ZnTeO4 (P2/c), 8 GPa by PET-OMat-S+D3(BJ) (machine-learned potential) -> lowest q = 0 optical phonon frequency ν_opt (minus sign if imaginary) 133.6 1/cm
LiIn3 (Pm-3m), lattice fixed to that of In3Ga by r²SCAN (remark: doubtful: two programs disagree under PBEsol) -> electrical resistivity at 300 K 12.3 μΩ cm
PdTa (P4/nmm), +0.8% uniaxial deformation along [100] by SevenNet-0 (machine-learned potential) -> volume per atom 16.8 Å³/atom
beta-tellurium(VI) oxide, (0001) in-plane biaxial strain of -3% by r²SCAN -> lowest q = 0 optical phonon frequency ν_opt (minus sign if imaginary) 224.6 1/cm
Nb4V2C3 (P-3m1) by PBEsol -> E_f -0.49 eV atom⁻¹
NaCl2F (P4/mmm) by LDA -> lowest q = 0 optical phonon frequency ν_opt (minus sign if imaginary) 64.10 1/cm, relative permittivity ε_r (electronic contribution, averaged over directions) 3.318, isotropically averaged refractive index n(λ → ∞) 1.822, birefringence (n_e − n_o) 0.759
ZrTe (P-6m2), +0.8% biaxial strain in the (10-10) plane by LDA -> lowest q = 0 optical phonon frequency ν_opt (minus sign if imaginary) 204.7 1/cm
Zn2Cd3STe4 (Cm), (010) in-plane biaxial strain of -3.6% by r²SCAN (remark: without LO-TO splitting) -> highest-frequency Γ mode without LO–TO splitting 305 1/cm
β-nickel monoaluminide, +2% [110] uniaxial strain, lateral dimensions fixed by optB88-vdW -> lowest q = 0 optical phonon frequency ν_opt (minus sign if imaginary) 253.2 1/cm
MoS3 (molybdenum trisulphide) (Pbcn) by PBEsol -> density ρ 3.381 g/cm³, average nearest-neighbour interatomic distance 2.159 Å, lattice parameter a 8.142 Å, b lattice parameter 11.38 Å, c 8.147 Å, mean distance between the S site and its first-shell neighbors 2.216 Å
NiGe (nickel monogermanide) (P213) by r²SCAN -> modulus of rigidity (Hill average) 41.08 GPa, E_VRH 113.0 GPa, elastic stiffness coefficient c11 190.8 GPa, elastic stiffness coefficient c12 130.3 GPa, elastic stiffness coefficient c44 50.40 GPa, Hill-averaged Poisson ratio 0.375
bcc elemental sodium, (111) in-plane biaxial strain of -1.5% by PBEsol -> ρλ figure of merit for basal-plane transport 13.78 10⁻¹⁶ Ω m², out-of-plane (c-axis) ρλ product 13.81 10⁻¹⁶ Ω m², average in-plane stress (σ_xx + σ_yy)/2 (tensile > 0) -0.224 GPa
TeAsI (P63mc) by LDA -> theoretical band gap E_g 0.91 eV
Lu3LaO6 (Pmn21) by PBEsol -> relative permittivity ε_r (electronic contribution, averaged over directions) 5.051, isotropically averaged refractive index n(λ → ∞) 2.247
majindeite (Mo3Mg2O8) by PBEsol+DMFT (remark: doubtful: the cells may differ in a second way, such as a distortion that only some of them made, so their differences needn't come from the stated change) -> theoretical band gap E_g 0.74 eV
Sc2Al3Ge (R-3m) by MACE-MPA-0 (machine-learned potential) -> volume per atom 18.1 Å³/atom
PtSe2O8 (C2/m) by rVV10 (remark: doubtful: it relaxed to a cell whose proportions differ from the given one's by over 8%) -> modulus of rigidity (Hill average) 11.09 GPa, E_VRH 28.31 GPa, highest Γ-point phonon frequency of the simulation cell 926.7 1/cm, Hill-averaged Poisson ratio 0.277
Mg2SiO4 (dimagnesium silicate) (P-3m1) by PBEsol -> lowest q = 0 optical phonon frequency ν_opt (minus sign if imaginary) 145.3 1/cm, relative permittivity ε_r (electronic contribution, averaged over directions) 2.896, isotropically averaged refractive index n(λ → ∞) 1.702, birefringence (n_e − n_o) 0.027 [lab value: Mg2SiO4 (forsterite, Pnma): size of the birefringence 0.035 (at 589 nm, gamma minus alpha); Mg2SiO4 (olivine): refractive index 1.651 (at 589 nm, mean index)]
Ir5Al4Ge (P4/mmm), -1% uniaxial strain along [110] by r²SCAN (remark: doubtful: the k-mesh, or the interpolation on it, may be too coarse; without LO-TO splitting) -> highest-frequency Γ mode without LO–TO splitting 433 1/cm
MoGeAs (P4/nmm), on the lattice of NbGeAs by LDA -> DOS within ~0.2 eV of E_F 0.768 states/eV per atom
CuRb2Cs3Sb2 (R-3m) by PBEsol (remark: without LO-TO splitting) -> highest-frequency Γ mode without LO–TO splitting 235 1/cm
Sc3Ni2Zn (P4/mmm), +2.4% biaxial strain in the (100) plane by PBEsol -> lowest q = 0 optical phonon frequency ν_opt (minus sign if imaginary) 91.42 1/cm
GaAl3BAs5 (R3m), +1.5% biaxial strain in the (0001) plane, other dimensions held by PBEsol -> lowest q = 0 optical phonon frequency ν_opt (minus sign if imaginary) 47.08 1/cm
ZnCdMg2O4 (Cm), biaxially strained by +1% in the (001) plane, cell otherwise fixed by PBEsol -> static k value 8.5
D022 Pt3V (I4/mmm), (100) in-plane biaxial strain of +2% by HSE06 (remark: without LO-TO splitting) -> highest-frequency Γ mode without LO–TO splitting 206 1/cm
Rb2Sb2STe3 (P1) by DD-PBE0 -> theoretical band gap E_g 1.98 eV
Al2In3P2As3 (R3m) by PBEsol -> bulk modulus 66 GPa
GaAsO4 (I-4) by SevenNet-0 (machine-learned potential) -> lowest q = 0 optical phonon frequency ν_opt (minus sign if imaginary) 131.4 1/cm
ScMnPt2 (I4/mmm), on the lattice of TiMnPt2 by LDA -> net magnetic moment μ 0.98 Bohr magnetons per atom
AuAt (F-43m) by LDA+SOC (remark: without LO-TO splitting) -> highest-frequency Γ mode without LO–TO splitting 81 1/cm
AlNb (Pnma) by AM05 -> DOS within ~0.4 eV of E_F 0.581 states/eV per atom
PtV2Ti2 (I4/mmm) by WC -> theoretical band gap E_g 0.00 eV